DFT (r2SCAN) run on V_As with 2 F added near the interface of Al2O3 on Ga-terminated GaAs(001), depth 1.7 Å in GaAs from interface 1, upper cation-terminated GaAs(001)/Al2O3 interface (remark: one site in one model; shallow levels aren't counted) finished: stable charge with the Fermi level at the VBM of GaAs = 1 e, stable charge with the Fermi level at the CBM of GaAs = -1 e
hybrid DFT (HSE06) run on interstitial H near the interface of HfO2 on Ga-terminated GaAs(001), 0.1 Å into the GaAs from interface 2, the lower cation-terminated (001) face of GaAs against HfO2, bonded to 1 O at charge +1, bonded to 1 Ga + 1 Hf at charge -1 (remark: one site in one model; shallow levels aren't counted) finished: stable charge with the Fermi level at the VBM of GaAs = 1 e, stable charge with the Fermi level at the CBM of GaAs = -1 e